derived from HSE06, and from the study of self-trapping (r2SCAN, with the carrier's self-interaction removed), with any spin-orbit correction predicts that BiMg2O6Ta (R3, No. 146) has a theoretical Eg (incl. any SOC shift) − STH level depth of 1.63 eV. derived from HSE06, and from the study of self-trapping (r2SCAN, with the carrier's self-interaction removed), with any spin-orbit correction predicts that Ca2BiNbO6 (R3) has a theoretical Eg (incl. any SOC shift) − STH level depth of 1.78 eV. derived from HSE06, and from the study of self-trapping (r2SCAN, with the carrier's self-interaction removed), with any spin-orbit correction gives Na3AgMg4(PO4)4·4H2O (P1, No. 1) a theoretical Eg (incl. any SOC shift) − STH level depth of 2.20 eV. derived from HSE06, and from the study of self-trapping (r2SCAN+rVV10, with the carrier's self-interaction removed), with any spin-orbit correction gives BF4In (Pnma, No. 62) a theoretical Eg (incl. any SOC shift) − STH level depth of 1.34 eV. derived from HSE06, and from the study of self-trapping (r2SCAN, with the carrier's self-interaction removed), with any spin-orbit correction predicts that Be2MgS3 (Cc, No. 9) has a theoretical Eg (incl. any SOC shift) − STH level depth of 3.11 eV. derived from HSE06, and from the study of self-trapping (r2SCAN, with the carrier's self-interaction removed), with any spin-orbit correction predicts that RaSc2O4 (P21) has a theoretical Eg (incl. any SOC shift) − STH level depth of 3.28 eV. derived from HSE06, and from the study of self-trapping (r2SCAN+rVV10, with the carrier's self-interaction removed), with any spin-orbit correction gives AlGaNa2O4 (Pc, No. 7) a theoretical Eg (incl. any SOC shift) − STH level depth of 3.38 eV. derived from HSE06, and from the study of self-trapping (r2SCAN+rVV10, with the carrier's self-interaction removed), with any spin-orbit correction gives Cs2F4O3W (P1, No. 1) a theoretical Eg (incl. any SOC shift) − STH level depth of 1.94 eV. derived from HSE06, and from the study of self-trapping (r2SCAN+rVV10, with the carrier's self-interaction removed), with any spin-orbit correction predicts that Cs8(SH)4(SeH)3F (Pm) has a theoretical Eg (incl. any SOC shift) − STH level depth of 2.55 eV. derived from HSE06, and from the study of self-trapping (r2SCAN+rVV10, with the carrier's self-interaction removed), with any spin-orbit correction predicts that Rb3Mg3H2Br7 (Cmcm) has a theoretical Eg (incl. any SOC shift) − STH level depth of 1.23 eV. derived from HSE06, and from the study of self-trapping (r2SCAN+rVV10, with the carrier's self-interaction removed), with any spin-orbit correction gives F16GeZn7 (Pm, No. 6) a theoretical Eg (incl. any SOC shift) − STH level depth of 1.30 eV. derived from HSE06, and from the study of self-trapping (r2SCAN+rVV10, with the carrier's self-interaction removed), with any spin-orbit correction predicts that O48Si21V2Zn (C2, No. 5) has a theoretical Eg (incl. any SOC shift) − STH level depth of 2.03 eV.